{"formula": "YTi2Rh2 intermetallic", "sg": "I4/mmm", "case": "(100) surface plane, 4.2 Å thick layer", "xc": "r2SCAN+SOC", "remark": "doubtful: it includes the strain energy of another functional's geometry", "surface energy [J/m2]": 1.71}
{"formula": "Mg2CuInS4 (magnesium copper indium sulfide)", "sg": "I-42m", "case": "(100) surface plane, 14.0 Å thick layer", "xc": "PET-OMat-S (machine-learned potential)", "surface energy [J/m2]": 1.01}
{"formula": "TlMnCl3 (thallium manganese chloride)", "sg": "Pnma", "case": "(001) surface plane, 21.7 Å thick layer", "xc": "r2SCAN", "surface energy [J/m2]": 0.15}
{"formula": "Mg2C", "sg": "Fm-3m", "case": "(110) surface, 3.8 Å film", "xc": "r2SCAN", "surface energy [J/m2]": 1.31}
{"formula": "YIrPtSi2", "sg": "P4/nmm", "case": "(100) surface, 6.1 Å film", "xc": "PBEsol", "surface energy [J/m2]": 1.98}
{"formula": "ZrTiZnGa intermetallic", "sg": "I-4m2", "case": "(100) surface plane, 8.3 Å thick layer", "xc": "HSE06", "remark": "doubtful: it includes the strain energy of another functional's geometry", "surface energy [J/m2]": 1.75}
{"formula": "Hg3ZrSe2Br6", "sg": "P2_1/c", "case": "(001) surface plane, 6.8 Å thick layer", "xc": "PBEsol", "surface energy [J/m2]": 0.23}
{"formula": "LaSn intermetallic", "sg": "Cmcm", "case": "(001) surface plane, 13.2 Å thick layer", "xc": "SevenNet-l3i5 (machine-learned potential)", "surface energy [J/m2]": 0.58}
{"formula": "SnGeSeTe", "sg": "R3m", "case": "(010) surface plane, 10.4 Å thick layer", "xc": "r2SCAN-L", "remark": "doubtful: it includes the strain energy of another functional's geometry", "surface energy [J/m2]": 0.26}
{"formula": "YGa3Al2 intermetallic", "sg": "P-3m1", "case": "(11-20) surface plane, 11.3 Å thick layer", "xc": "vdW-DF-C09", "remark": "doubtful: it includes the strain energy of another functional's geometry", "surface energy [J/m2]": 1.22}
{"formula": "Pd8AgZn2 intermetallic", "sg": "C2/m", "case": "(100) surface plane, 13.1 Å thick layer", "xc": "LDA", "remark": "doubtful: it includes the strain energy of another functional's geometry", "surface energy [J/m2]": 2.21}
{"formula": "BaAgSi (barium silver silicide)", "sg": "P6_3/mmc", "case": "(11-20) surface plane, 6.6 Å thick layer", "xc": "LDA", "remark": "doubtful: it includes the strain energy of another functional's geometry", "surface energy [J/m2]": 0.95}
{"formula": "chalcopyrite ZnSnN2", "case": "(110) surface plane, 8.4 Å thick layer", "xc": "AM05", "remark": "doubtful: it includes the strain energy of another functional's geometry", "surface energy [J/m2]": 1.69}
{"formula": "MgAg8Sn2 intermetallic", "sg": "C2/m", "case": "(110) surface plane, 11.8 Å thick layer", "xc": "r2SCAN", "surface energy [J/m2]": 0.95}
{"formula": "RuCo2Ni intermetallic", "sg": "R3m", "case": "(11-20) surface plane, 5.1 Å thick layer", "xc": "PBEsol", "surface energy [J/m2]": 2.80}
{"formula": "Au4In", "sg": "I4/m", "case": "(100) surface, 6.6 Å film", "xc": "r2SCAN", "surface energy [J/m2]": 0.86}